crystal & space group & case & theory & remark & result \\
\hline
ZrO2 & P42/nmc & tetragonal structure, in shear on (010) along [100], other stresses relaxed & r²SCAN & - & strain perpendicular to the slip plane at a shear strain of 1.4% 0.0 %; strain perpendicular to the slip plane at a shear strain of 3.5% 0.1 %; strain perpendicular to the slip plane at a shear strain of 7% 0.4 % \\
zirconium boride & P6/mmm, no. 191 & AlB$_2$-type phase, under pure shear stress on (11$\bar{2}$2) along [11$\bar{2}$$\bar{3}$] & r²SCAN & past the first instability in r2SCAN & strain perpendicular to the slip plane at a shear strain of 21% 0.2 %; strain perpendicular to the slip plane at a shear strain of 24.5% 0.5 %; strain perpendicular to the slip plane at a shear strain of 28% 0.9 %; strain perpendicular to the slip plane at a shear strain of 31.5% 1.6 %; strain perpendicular to the slip plane at a shear strain of 35% 2.5 %; strain perpendicular to the slip plane at a shear strain of 38.5% 3.5 % \\
gold & Fm$\bar{3}$m, no. 225 & pure shear stress on the (110) plane in the [001] direction & r²SCAN & past the first instability in r2SCAN & strain perpendicular to the slip plane at a shear strain of 10.5% -2.0 %; strain perpendicular to the slip plane at a shear strain of 12.2% -2.5 %; strain perpendicular to the slip plane at a shear strain of 14% -3.0 %; strain perpendicular to the slip plane at a shear strain of 15.8% -3.6 %; strain perpendicular to the slip plane at a shear strain of 17.5% -4.2 % \\
carbon & Fd$\bar{3}$m, no. 227 & ordered alloy with N substituting for 1 of 16 C atoms, R3m C$_{15}$N cell, zero net charge, (111)[11$\bar{2}$] shear deformation with all other strains free to relax & r²SCAN & the cell distorts with no load, and only one orientation of that was followed & strain perpendicular to the slip plane at a shear strain of 1.4% 0.0 %; strain perpendicular to the slip plane at a shear strain of 3.5% -0.1 %; strain perpendicular to the slip plane at a shear strain of 5.2% -0.1 %; strain perpendicular to the slip plane at a shear strain of 6.1% 0.0 %; strain perpendicular to the slip plane at a shear strain of 7% 0.0 %; strain perpendicular to the slip plane at a shear strain of 8.8% 0.1 % \\
boron monoarsenide & F$\bar{4}$3m, no. 216 & pure shear stress on the (111) plane in the [11$\bar{2}$] direction & r²SCAN & - & strain perpendicular to the slip plane at a shear strain of 42% 1.2 %; strain perpendicular to the slip plane at a shear strain of 45.5% 1.3 %; strain perpendicular to the slip plane at a shear strain of 49% 1.5 % \\
germanium & Fd$\bar{3}$m, no. 227 & pure shear stress on the (001) plane in the [110] direction & r²SCAN & - & strain perpendicular to the slip plane at a shear strain of 21% 3.3 %; strain perpendicular to the slip plane at a shear strain of 24.5% 4.1 %; strain perpendicular to the slip plane at a shear strain of 26.8% 4.6 %; strain perpendicular to the slip plane at a shear strain of 28% 4.9 %; strain perpendicular to the slip plane at a shear strain of 29.8% 5.3 %; strain perpendicular to the slip plane at a shear strain of 31.5% 5.9 % \\
CoSi2 & Fm-3m & fluorite-type structure, in biaxial tension in (111), equal strains in the plane, free along its normal & r²SCAN & past the first instability in r2SCAN & ε$_⊥$ at biaxial strain ε$_∥$ = 6% -3.5 %; ε$_⊥$ at biaxial strain ε$_∥$ = 8% -4.3 %; ε$_⊥$ at biaxial strain ε$_∥$ = 10% -5.0 %; ε$_⊥$ at biaxial strain ε$_∥$ = 12% -5.5 %; ε$_⊥$ at biaxial strain ε$_∥$ = 14% -5.8 %; ε$_⊥$ at biaxial strain ε$_∥$ = 16% -6.3 % \\
trisilicon tetranitride & P6$_3$/m, no. 176 & structure type β-Si$_3$N$_4$, shear loading on (01$\bar{1}$0) parallel to [2$\bar{1}$$\bar{1}$0], other σ$_{ij}$ = 0 & r²SCAN & - & strain perpendicular to the slip plane at a shear strain of 1.4% 0.0 %; strain perpendicular to the slip plane at a shear strain of 3.5% 0.0 %; strain perpendicular to the slip plane at a shear strain of 7% 0.0 %; strain perpendicular to the slip plane at a shear strain of 10.5% 0.1 %; strain perpendicular to the slip plane at a shear strain of 14% 0.2 %; strain perpendicular to the slip plane at a shear strain of 17.5% 0.2 % \\